crystal	space group	case	method	remark	result
AgCu2MnSe4	I-42m, tetragonal	-	SevenNet-0 (machine-learned potential)	-	shear modulus (Hill average) 13.38 GPa; Young's modulus (Hill average) 36.93 GPa; elastic constant C11 67.12 GPa; elastic constant C12 50.13 GPa; elastic constant C13 44.65 GPa; elastic constant C33 55.13 GPa
Cu2SiSeTe2	Cmc21	-	PBEsol+D3	doubtful: the gap is so narrow that the bands may be inverted	mean electron mass 0.38 electron masses
MnBeTe2	Cm	-	DFT-PBEsol	not the ground state	shear modulus (Hill average) 19.73 GPa; Young's modulus (Hill average) 52.32 GPa; highest zone-centre vibration of the computed cell 455.4 cm⁻¹; largest spin moment on one atom 4.363 μB; Poisson's ratio (Hill average) 0.326; longitudinal speed of sound in a polycrystal 3.865 km/s
ZrCuSn	P-6m2, hexagonal	(11-20) surface, 8.8 Å thick	vdW-DF2	-	density of states within about 0.2 eV of the Fermi level 0.631 states/eV per atom
Na3AuO2	P42/mnm, tetragonal	(100) surface, 4.8 Å thick	SOGGA	-	electron affinity 1.46 eV
CrGa4	Im-3m, cubic	neutral antisite chromium on the gallium sublattice, supercell of 25 atoms, under gallium-rich conditions	DFT-PBEsol	-	defect formation energy 3.62 eV
ZrV3C4	R-3m, rhombohedral	(11-20) surface, 7.5 Å thick	vdW-DF3-opt1	doubtful: it includes the strain energy of another functional's geometry	surface energy 3.16 J/m²
Ti3SiGe5	C2	-	DFT-HSE06	-	volume 15.3 Å³ per atom
Ag3Sn	Imm2, orthorhombic	-	HLE17	-	density of states within about 0.2 eV of the Fermi level 0.317 states/eV per atom; mean Fermi velocity 9.600 10⁵ m/s
CaCu9Cd2	P4/mbm, tetragonal	(100) surface, 8.3 Å thick	DFT-r2SCAN	-	work function 4.41 eV
Hf2Co12P7	P-6, hexagonal	neutral cobalt-site vacancy (site 4 of 4), 42-atom supercell	DFT-r2SCAN	-	mean outward shift of the defect site's first shell of neighbours -0.011 Å; largest shift of a host atom 0.145 Å
HgZnCdSSe2	P1, triclinic	-	Stillinger-Weber (force field)	-	bulk modulus 62 GPa